Crystal, Space group, System, Functional, Result
Mo3Ag, "Pm-3m, #221", -, PBEsol, average DOS within approximately ±0.2 eV of the Fermi level 0.604 states/eV per atom; mean Fermi velocity ⟨v_F⟩ 6.347 10⁵ m/s; shear modulus (VRH average) 96.98 GPa; Hill Young's modulus E_H 257.0 GPa; single-crystal elastic constant C11 303.9 GPa; single-crystal elastic constant C12 214.8 GPa
Cu2AlTi, "P4mm, #99", at the lattice parameters of TiCoCu2, LDA, average DOS within approximately ±0.2 eV of the Fermi level 0.525 states/eV per atom; mean Fermi velocity ⟨v_F⟩ 3.654 10⁵ m/s
ZnPb2Te3, "P-3m1, #164", -, LDA, cell volume per atom 28.4 Å³/atom
CuBa2O2I, "R-3m, #166", -, PET-OMAD-S (machine-learned potential), shear modulus (VRH average) 13.10 GPa; Hill Young's modulus E_H 35.48 GPa; single-crystal elastic constant C11 65.33 GPa; single-crystal elastic constant C12 35.36 GPa; single-crystal elastic constant C13 26.45 GPa; single-crystal elastic constant C33 60.51 GPa